DFT results

- a-InGaZnO$_4$ (cooling rate 270 K/ps), Ga atom (neighbours O at 1.85, 1.87 and 1.93 Å; H at 1.57 Å; nearest metal Zn at 3.00 Å; 1.57 Å from the defect) at an O vacancy holding one H (charge -1; as H on metal; the missing O was bonded to 2 In, 1 Ga and 1 Zn; nearest metals In at 1.9 Å, Ga at 1.9 Å, Zn at 2.0 Å, In at 2.7 Å and Ga at 3.6 Å): r2SCAN (remark: not checked against measurements; a learned potential made the glass; it may ionize in a larger cell; metals trap two of the electrons, and in HSE06 such forms are almost never as stable as charge +1; without the cell's charged background, about 0.2 eV higher per unit of positive charge; with the core hole its sign may differ) initial-state contribution to the Ga 1s binding energy shift from the average over Ga atoms in the defect-free film 0.26 eV, initial-state Ga 1s core-level shift (CLS) from the same atom's binding energy in the pristine structure 0.03 eV
- amorphous In-Ga-Zn-O (In:Ga:Zn = 1:3:2), Ga atom (bonded to 4 O; to 5 O without the defect; 2.42 Å from the defect) at an O vacancy holding one H (charge -1; as H on metal; the missing O was bonded to 1 In and 3 Ga; nearest metals Ga at 1.8 Å, Ga at 2.2 Å, In at 2.2 Å, Ga at 2.4 Å and Ga at 3.0 Å): r2SCAN (remark: not checked against measurements; a learned potential made the glass; metals trap two of the electrons, and in HSE06 such forms are almost never as stable as charge +1; includes a lasting rearrangement of the glass; without the cell's charged background, about 0.2 eV higher per unit of positive charge; with the core hole its sign may differ) initial-state contribution to the Ga 1s binding energy shift from the average over Ga atoms in the defect-free film 0.24 eV, initial-state Ga 1s core-level shift (CLS) from the same atom's binding energy in the pristine structure 0.05 eV
- Ga$_2$O$_3$ in the amorphous phase, Ga atom (bonded to 5 O; 3.21 Å from the defect) at an O vacancy (charge +2; the missing O was bonded to 3 Ga; nearest metals Ga at 1.8 Å, Ga at 2.2 Å, Ga at 2.4 Å, Ga at 2.4 Å and Ga at 3.2 Å): r2SCAN (remark: not checked against measurements; a learned potential made the glass; includes a lasting rearrangement of the glass; without the cell's charged background, about 0.2 eV higher per unit of positive charge; with the core hole its sign may differ) initial-state contribution to the Ga 1s binding energy shift from the average over Ga atoms in the defect-free film 0.17 eV, initial-state Ga 1s core-level shift (CLS) from the same atom's binding energy in the pristine structure 0.32 eV
- amorphous In-Ga-Zn-O (In:Ga:Zn = 2:3:1), Ga atom (neighbours O at 1.92, 1.97, 2.00, 2.00 and 2.05 Å; H at 1.78 Å; nearest metal In at 3.01 Å; 1.78 Å from the defect) at interstitial H (charge -1; as H on metal; nearest metals Ga at 1.8 Å, In at 2.0 Å, Ga at 2.8 Å, Ga at 3.0 Å and Ga at 3.2 Å): r2SCAN (remark: not checked against measurements; a learned potential made the glass; usually not the lowest form at this charge; without the cell's charged background, about 0.2 eV higher per unit of positive charge; with the core hole its sign may differ) initial-state contribution to the Ga 1s binding energy shift from the average over Ga atoms in the defect-free film -0.16 eV, initial-state Ga 1s core-level shift (CLS) from the same atom's binding energy in the pristine structure -0.33 eV
- amorphous In-Ga-Zn-O (In:Ga:Zn = 1:3:6), Ga atom (neighbours O at 1.84, 1.84, 1.86 and 1.90 Å; nearest metal Ga at 3.05 Å), undefected host, quenched structure no. 3: r2SCAN (remark: not checked against measurements; a learned potential made the glass) initial-state contribution to the Ga 1s binding energy shift from the average over Ga atoms in the defect-free film -0.14 eV
- amorphous In-Ga oxide (In:Ga = 1:1), Ga atom (neighbours O at 1.82, 1.83 and 1.90 Å; H at 1.62 Å; nearest metal Ga at 3.15 Å; 1.62 Å from the defect) at an O vacancy holding one H (charge +1; as H on metal; the missing O was bonded to 1 In and 2 Ga; nearest metals Ga at 1.7 Å, In at 2.2 Å, Ga at 2.8 Å, In at 3.4 Å and Ga at 3.6 Å): r2SCAN (remark: not checked against measurements; a learned potential made the glass; includes a lasting rearrangement of the glass; without the cell's charged background, about 0.2 eV higher per unit of positive charge; with the core hole its sign may differ) initial-state contribution to the Ga 1s binding energy shift from the average over Ga atoms in the defect-free film 0.28 eV, initial-state Ga 1s core-level shift (CLS) from the same atom's binding energy in the pristine structure 0.26 eV
- amorphous Ga-Zn oxide (Ga:Zn = 5:1), Ga atom (bonded to 5 O; 3.11 Å from the defect) at an O vacancy holding one H (charge +1; as H on metal; the missing O was bonded to 3 Ga; nearest metals Ga at 2.0 Å, Ga at 2.4 Å, Ga at 2.5 Å, Ga at 3.1 Å and Zn at 3.5 Å): r2SCAN (remark: not checked against measurements; a learned potential made the glass; without the cell's charged background, about 0.2 eV higher per unit of positive charge; with the core hole its sign may differ) initial-state contribution to the Ga 1s binding energy shift from the average over Ga atoms in the defect-free film 0.14 eV, initial-state Ga 1s core-level shift (CLS) from the same atom's binding energy in the pristine structure 0.08 eV
- amorphous Ga-Zn mixed oxide with a molar Ga-to-Zn ratio of 1:1, Ga atom (bonded to 4 O; 3.22 Å from the defect) at interstitial H (charge -1; as a hydroxyl; nearest metals Zn at 2.3 Å, Ga at 2.3 Å, Ga at 2.5 Å, Ga at 3.2 Å and Zn at 3.3 Å): r2SCAN (remark: not checked against measurements; a learned potential made the glass; it may ionize in a larger cell; metals trap two of the electrons, and in HSE06 such forms are almost never as stable as charge +1; includes a lasting rearrangement of the glass; without the cell's charged background, about 0.2 eV higher per unit of positive charge; with the core hole its sign may differ) initial-state contribution to the Ga 1s binding energy shift from the average over Ga atoms in the defect-free film -0.59 eV, initial-state Ga 1s core-level shift (CLS) from the same atom's binding energy in the pristine structure -0.44 eV